Simulation summary

O-site N near the a-Al₂O₃/a-InGaZn₄O₇ interface, 1.0 Å into the amorphous InGaZn4O7 from interface 1, at a site bonded to 1 Al + 2 Ga + 1 Zn
functional: HSE
remark: one site in one model; a metastable level; includes a wider rearrangement of the stack; this method missed its lab check
defect level (+2/0) above EV of a-InGaZn₄O₇: 1.38 eV
defect level (+1/0) above EV of a-InGaZn₄O₇: 1.23 eV
depth of the (+1/0) defect level below the conduction band edge of amorphous InGaZn₄O₇: 1.25 eV
defect level (+1/0) above EV of a-Al₂O₃: 1.05 eV
depth of the (+1/0) defect level below the conduction band edge of amorphous Al₂O₃: 4.39 eV

O-site N near the a-HfO₂/a-InGaZn₄O₇ interface, 2.7 Å into the amorphous InGaZn4O7 from interface 1
functional: TASK
remark: one site in one model; a metastable level in HSE06; the glass itself may hold the carrier; includes a wider rearrangement of the stack; an unsure charge correction; its depth differs with its charge; the same calculation in HSE06 missed its lab check
defect level (+4/+3) above EV of a-InGaZn₄O₇: 1.35 eV
defect level (+3/+2) above EV of a-InGaZn₄O₇: 1.35 eV